| Crystal | Symmetry | System | Functional | Remark | Result |
|---|---|---|---|---|---|
| MgTiCuPt | F-43m | - | HSE06 | - | density of states within about 0.2 eV of the Fermi energy 0.598 states/eV per atom; mean carrier speed at the Fermi energy 4.237 10⁵ m/s |
| Zn4S2SeTe | I-42m | - | MACE-MPA-0 (machine-learned potential) | - | elastic tensor component C44 35.29 GPa; Hill-averaged Poisson ratio 0.299; longitudinal wave speed cL in a polycrystal 4.403 km s⁻¹; transverse elastic wave velocity in the polycrystal 2.356 km s⁻¹; θD from the mean sound velocity 274.1 K |
| Ni3IrCo4 | C222 | - | HISS | doubtful: the cell isn't fully relaxed | V/N 12.5 A^3/atom |
| Ag2Ga2TeS3 | C2 | - | AM05 | doubtful: it includes the strain energy of another functional's geometry | enthalpy of formation -0.38 eV atom⁻¹ |
| AgGaSe2 | P-4m2 | uniaxial strain ε = +0.8% along [110] | PET-OMat-S (machine-learned potential) | - | elastic strain energy 0.145 meV atom⁻¹; tension-positive uniaxial stress 0.227 GPa |
| MgZnAl | F-43m | - | r2SCAN | - | enthalpy of formation -0.01 eV atom⁻¹ |
| YGaH6 | R-3m | - | HSE06 | without LO-TO splitting | top zone-centre optical mode 1646 1/cm |
| SnGeSi2O8 | C2/m | - | PBEsol | - | isotropically averaged refractive index n(λ → ∞) 1.996 |
| MgSn2HgS4 | P2/m | - | r2SCAN | - | lowest Γ-point phonon frequency excluding acoustic modes (imaginary reported as negative) 28.68 1/cm |
| Cr8Al3B | P422 | - | HSE06 | - | enthalpy of formation 0.95 eV atom⁻¹ |
| Hf4InGeN2 | P-6m2 | - | HSEsol | - | V/N 15.6 A^3/atom |
| Cu2InGaTe4 | I-42m | +1.5% biaxial strain in the (001) plane | N12 | without LO-TO splitting | top zone-centre optical mode 206 1/cm |
| Sn2PbSiO8 | C2/m | - | mTASK | - | hole eff. mass (directional harmonic avg.) 1.644 m0 |
| K2Ca2BiAs | P4mm | - | rMS-RPBEl | doubtful | hole eff. mass (directional harmonic avg.) 1.777 m0 |
| Mn2CoAl | F-43m | ε_biax = -3% in the (110) plane | r2SCAN | doubtful: the run may have ended in a false, metastable or unconverged electronic or spin state | maximum local spin moment 3.618 μB |
| ZnCdO2 | I-42d | 12 GPa | DD-r2SCANH | - | calculated minimum direct energy gap 1.944 eV |
| NbSi2C3 | P63mc | - | PBEsol | - | B0 208 GPa |
| TiNb5Fe4Pd2 | I4/mmm | - | PBEsol | - | V/N 14.2 A^3/atom |
| HgPbS2 | P-4m2 | 1.5 GPa | PBE0+SOC | - | V/N 29.4 A^3/atom |
| ScSi2NbO8 | I-4 | - | r2SCAN | - | lowest Γ-point phonon frequency excluding acoustic modes (imaginary reported as negative) 221.5 1/cm; average κL at room temperature 12.90 W/mK; κph(300 K) perpendicular to the c axis 15.02 W/mK; lattice thermal conductivity parallel to c (300 K) 8.672 W/mK; average lattice thermal conductivity of the isotopically pure crystal at room temperature 12.93 W/mK |
| Sr2HfS4 | I4/mmm | - | MACE-MPA-0 (machine-learned potential) | - | lowest Γ-point phonon frequency excluding acoustic modes (imaginary reported as negative) -35.19 1/cm |
| Y3InN | Pm-3m | ε_biax = +0.75% in the (001) plane | r2SCAN | - | lowest Γ-point phonon frequency excluding acoustic modes (imaginary reported as negative) 110.4 1/cm; phonon contribution to the basal-plane electrical resistivity at room temperature 25.60 micro-ohm cm; phonon-limited resistivity along the c axis at room temperature 25.93 micro-ohm cm; EPC constant λ 0.214; electronic mean free path ℓ at room temperature 9.515 nm |
| Cr4AlInB4 | C2/m | - | HSE06 | - | density of states within about 0.4 eV of the Fermi energy 0.456 states/eV per atom; maximum phonon frequency at Γ (simulation cell) 897.6 1/cm |
| Ta4WTi | P4/mmm | - | PET-MAD-S 1.6 (machine-learned potential) | - | lowest Γ-point phonon frequency excluding acoustic modes (imaginary reported as negative) 66.08 1/cm |